DFT results

SiHCl₃* dissociation into SiCl₃* and H* on the Si-terminated C49-TiSi₂(021) surface (a < c < b); harmonic transition-state theory on RPBE//rev-vdW-DF2 (remark: the reactant is unbound in this method, so this means little); 200 °C forward rate constant, log10(k/s⁻¹) 6.9; 300 °C forward rate constant, log10(k/s⁻¹) 7.8; 400 °C forward rate constant, log10(k/s⁻¹) 8.4
AlCl₃(a) → AlCl₂(a) + Cl(a) on NiAl(110)-Al/Ni; harmonic transition-state theory on r2SCAN+rVV10//rev-vdW-DF2 (remark: the same calculation in rev-vdW-DF2 missed its lab check on barriers); 200 °C forward rate constant, log10(k/s⁻¹) 9.5; 300 °C forward rate constant, log10(k/s⁻¹) 10.1; 400 °C forward rate constant, log10(k/s⁻¹) 10.5; log₁₀(k_−1/s⁻¹), reverse step, per site with θ = 1 for each reacting adsorbate, T = 300 °C 10.9; log10 of the reactive sticking probability at 300 °C 0.0
bond scission of adsorbed Al(CH₃)F that gives AlF* and CH₃* on the Al-terminated (110) surface of Al₃Ta; harmonic transition-state theory on RPBE//rev-vdW-DF2 (remark: the saddle has no imaginary mode on a rigid slab); 200 °C forward rate constant, log10(k/s⁻¹) 4.7; 300 °C forward rate constant, log10(k/s⁻¹) 6.2; 400 °C forward rate constant, log10(k/s⁻¹) 7.2; log₁₀(k_−1/s⁻¹), reverse step, per site with θ = 1 for each reacting adsorbate, T = 300 °C 10.6
RuO₂* → RuO* + O* on Ru(0001) precovered with 5.9 I/nm², 1.02 nm² surface supercell; harmonic transition-state theory on RPBE//rev-vdW-DF2 (remark: the barrier may be too high, as the path starts above the reactants' lowest state); 200 °C forward rate constant, log10(k/s⁻¹) 8.0; 300 °C forward rate constant, log10(k/s⁻¹) 8.8; 400 °C forward rate constant, log10(k/s⁻¹) 9.4; log₁₀(k_−1/s⁻¹), reverse step, per site with θ = 1 for each reacting adsorbate, T = 300 °C 4.0
dissociation step *Al(C₂H₅)I₂ → *AlI₂ + *C₂H₅ on the (111) facet of Al₃Sc terminated by both Al and Sc; harmonic transition-state theory on RPBE//rev-vdW-DF2; 200 °C forward rate constant, log10(k/s⁻¹) -0.2; 300 °C forward rate constant, log10(k/s⁻¹) 2.0; 400 °C forward rate constant, log10(k/s⁻¹) 3.6; log₁₀(k_−1/s⁻¹), reverse step, per site with θ = 1 for each reacting adsorbate, T = 300 °C 7.3; log10 of the reactive sticking probability at 300 °C -6.7
the reaction star-C4* → CCC* + C* on Ni/Si-terminated NiSi(111), star-C4: three bare carbon atoms around a fourth; harmonic transition-state theory on r2SCAN+rVV10//rev-vdW-DF2 (remark: the same calculation in rev-vdW-DF2 missed its lab check on barriers; the surface itself rearranges); 200 °C forward rate constant, log10(k/s⁻¹) -0.3; 300 °C forward rate constant, log10(k/s⁻¹) 2.2; 400 °C forward rate constant, log10(k/s⁻¹) 3.9; log₁₀(k_−1/s⁻¹), reverse step, per site with θ = 1 for each reacting adsorbate, T = 300 °C -7.9
the reaction MoCl5* → MoCl4* + Cl* on Mo(110); harmonic transition-state theory on r2SCAN+rVV10//rev-vdW-DF2 (remark: the same calculation in rev-vdW-DF2 missed its lab check on barriers; the path may rise further; it probably has a faster way to split; only an estimate, as no saddle converged; further bonds break past the saddle); 200 °C forward rate constant, log10(k/s⁻¹) 11.2; 300 °C forward rate constant, log10(k/s⁻¹) 11.4; 400 °C forward rate constant, log10(k/s⁻¹) 11.5; log₁₀(k_−1/s⁻¹), reverse step, per site with θ = 1 for each reacting adsorbate, T = 300 °C -0.1; log10 of the reactive sticking probability at 300 °C 0.0
decomposition SiFI* → SiF* + I* over Ni-terminated δ-Ni₂Si(100), indexed with b < a < c; harmonic transition-state theory on RPBE//rev-vdW-DF2 (remark: an adsorbate has partly split; the saddle is mainly another motion than the bond's breaking); 200 °C forward rate constant, log10(k/s⁻¹) 9.5; 300 °C forward rate constant, log10(k/s⁻¹) 10.0; 400 °C forward rate constant, log10(k/s⁻¹) 10.3
the reaction Ti(CH3CH(CH2)CH3)I3* → Ti(CH3C(CH2)CH3)I3* + H* on Al-terminated Al3Ti(110); harmonic transition-state theory on RPBE//rev-vdW-DF2 (remark: further bonds break past the saddle); 200 °C forward rate constant, log10(k/s⁻¹) 0.6; 300 °C forward rate constant, log10(k/s⁻¹) 2.8; 400 °C forward rate constant, log10(k/s⁻¹) 4.4; log₁₀(k_−1/s⁻¹), reverse step, per site with θ = 1 for each reacting adsorbate, T = 300 °C 8.3
the reaction HCO* → CH* + O* on Rh(211); harmonic transition-state theory on RPBE//rev-vdW-DF2; 200 °C forward rate constant, log10(k/s⁻¹) 5.5; 300 °C forward rate constant, log10(k/s⁻¹) 6.8; 400 °C forward rate constant, log10(k/s⁻¹) 7.7; log₁₀(k_−1/s⁻¹), reverse step, per site with θ = 1 for each reacting adsorbate, T = 300 °C 2.0
the reaction cyclo[C(CH2CH3)(O)CHCHCHCH]* → CH3CH2C(O)CHCHCHCH* on Ir(111); harmonic transition-state theory on rev-vdW-DF2 (remark: this method missed its lab check on barriers); 200 °C forward rate constant, log10(k/s⁻¹) 6.1; 300 °C forward rate constant, log10(k/s⁻¹) 7.4; 400 °C forward rate constant, log10(k/s⁻¹) 8.4; log10 of the reverse rate constant in s⁻¹ at 300 °C 4.8
Si(CH₃)₂(OH)* dissociation into Si(CH₃)₂* and OH* on W(110); harmonic transition-state theory on r2SCAN+rVV10//rev-vdW-DF2 (remark: the same calculation in rev-vdW-DF2 missed its lab check on barriers); 200 °C forward rate constant, log10(k/s⁻¹) 6.1; 300 °C forward rate constant, log10(k/s⁻¹) 7.4; 400 °C forward rate constant, log10(k/s⁻¹) 8.3; log₁₀(k_−1/s⁻¹), reverse step, per site with θ = 1 for each reacting adsorbate, T = 300 °C 5.1
dissociation of adsorbed C2 into 2 C adatoms on Si-terminated TaSi₂(10-12); harmonic transition-state theory on r2SCAN+rVV10//rev-vdW-DF2 (remark: the same calculation in rev-vdW-DF2 missed its lab check on barriers; the saddle has no imaginary mode on a rigid slab); 200 °C forward rate constant, log10(k/s⁻¹) -0.1; 300 °C forward rate constant, log10(k/s⁻¹) 2.2; 400 °C forward rate constant, log10(k/s⁻¹) 3.9
Mo((CH₃)₃CNH)(NH)(ad) → Mo(NH)(ad) + (CH₃)₃CNH(ad) (β-Mo₂N(001) slab, Mo/N termination); harmonic transition-state theory on optB88-vdW//rev-vdW-DF2 (remark: the same calculation in rev-vdW-DF2 missed its lab check on barriers; no saddle was found on the path); 200 °C forward rate constant, log10(k/s⁻¹) 1.6; 300 °C forward rate constant, log10(k/s⁻¹) 3.8; 400 °C forward rate constant, log10(k/s⁻¹) 5.4
reaction Ti(CH3CH(CH2)CH3)I3* + H* → TiI3* + CH3CH(CH3)CH3* on Al-terminated γ-TiAl(110); harmonic transition-state theory on RPBE//rev-vdW-DF2 (remark: may include the slab's own magnetism; a lower path, on which other bonds change too, may exist); log10 k_fwd (s⁻¹ per site, unit coverages) at 200 °C -0.2; log10 k_fwd (s⁻¹ per site, unit coverages) at 300 °C 2.3; log10 k_fwd (s⁻¹ per site, unit coverages) at 400 °C 4.1; log₁₀(k_−1/s⁻¹), reverse step, per site with θ = 1 for each reacting adsorbate, T = 300 °C -5.8
SiH₃Cl* dissociation to SiH₂Cl* + H* over the hexagonal MoSi₂(10-11) surface with Si termination; harmonic transition-state theory on optB88-vdW//rev-vdW-DF2 (remark: the same calculation in rev-vdW-DF2 missed its lab check on barriers; the saddle is mainly another motion than the bond's breaking; further bonds break past the saddle); 200 °C forward rate constant, log10(k/s⁻¹) 9.3; 300 °C forward rate constant, log10(k/s⁻¹) 9.8; 400 °C forward rate constant, log10(k/s⁻¹) 10.1; log10 of the reactive sticking probability at 300 °C -1.9
loss of a C atom from CCN* to the Co/Si-terminated CoSi(100) surface, leaving CN* + C*; harmonic transition-state theory on optB88-vdW//rev-vdW-DF2 (remark: the same calculation in rev-vdW-DF2 missed its lab check on barriers); 200 °C forward rate constant, log10(k/s⁻¹) -3.6; 300 °C forward rate constant, log10(k/s⁻¹) -0.6; 400 °C forward rate constant, log10(k/s⁻¹) 1.6
cleavage of RhH(PF₃)₃* into RhH(PF₃)₂* and PF₃* on MnP-type RhSi(011) terminated by Si (axis convention b < a < c); harmonic transition-state theory on optB88-vdW//rev-vdW-DF2 (remark: the same calculation in rev-vdW-DF2 missed its lab check on barriers); 200 °C forward rate constant, log10(k/s⁻¹) 8.5; 300 °C forward rate constant, log10(k/s⁻¹) 9.1; 400 °C forward rate constant, log10(k/s⁻¹) 9.5; log₁₀(k_−1/s⁻¹), reverse step, per site with θ = 1 for each reacting adsorbate, T = 300 °C 4.3
H atom transfer from adsorbed CH₃CHCH₂ to the Si-terminated NbSi₂(10-12) surface, leaving CH₃CHCH*; harmonic transition-state theory on RPBE//rev-vdW-DF2; 200 °C forward rate constant, log10(k/s⁻¹) 5.4; 300 °C forward rate constant, log10(k/s⁻¹) 6.8; 400 °C forward rate constant, log10(k/s⁻¹) 7.8; log₁₀(k_−1/s⁻¹), reverse step, per site with θ = 1 for each reacting adsorbate, T = 300 °C 3.5; log10 of the reactive sticking probability at 300 °C -9.5
reaction C2H4* → 2 CH2* on N-terminated ε-TaN(10-11); harmonic transition-state theory on r2SCAN+rVV10//rev-vdW-DF2 (remark: the same calculation in rev-vdW-DF2 missed its lab check on barriers); 200 °C forward rate constant, log10(k/s⁻¹) -4.0; 300 °C forward rate constant, log10(k/s⁻¹) -1.1; 400 °C forward rate constant, log10(k/s⁻¹) 1.0; log₁₀(k_−1/s⁻¹), reverse step, per site with θ = 1 for each reacting adsorbate, T = 300 °C -4.4; log10 of the reactive sticking probability at 300 °C 0.0
the reaction Ir(cyclo[C(CHCH3)CHCHCHCH])(cod)* → Ir(cod)* + cyclo[C(CHCH3)CHCHCHCH]* on Si-terminated IrSi(011) (axes b < a < c), cod: 1,5-cyclooctadiene; harmonic transition-state theory on RPBE//rev-vdW-DF2 (remark: no saddle was found on the path); 200 °C forward rate constant, log10(k/s⁻¹) 12.1; 300 °C forward rate constant, log10(k/s⁻¹) 12.4; 400 °C forward rate constant, log10(k/s⁻¹) 12.7; log₁₀(k_−1/s⁻¹), reverse step, per site with θ = 1 for each reacting adsorbate, T = 300 °C 1.3
surface reaction MoO₂Br₂(ads) + SiCl₃(ads) → MoO₂Br(ads) + SiBrCl₃(ads) on Si-terminated Mo₃Si(110); harmonic transition-state theory on RPBE//rev-vdW-DF2; log10 k_fwd (s⁻¹ per site, unit coverages) at 200 °C 5.5; log10 k_fwd (s⁻¹ per site, unit coverages) at 300 °C 7.0; log10 k_fwd (s⁻¹ per site, unit coverages) at 400 °C 8.1
dissociation step *Ti(NH)Br₂ → *TiBr₂ + *NH on the (100) facet of TiN terminated by both N and Ti; harmonic transition-state theory on RPBE//rev-vdW-DF2 (remark: the saddle has no imaginary mode on a rigid slab; the barrier may be too low, as DFT didn't follow the whole path); 200 °C forward rate constant, log10(k/s⁻¹) -16.3; 300 °C forward rate constant, log10(k/s⁻¹) -11.3; 400 °C forward rate constant, log10(k/s⁻¹) -7.7; log₁₀(k_−1/s⁻¹), reverse step, per site with θ = 1 for each reacting adsorbate, T = 300 °C 4.3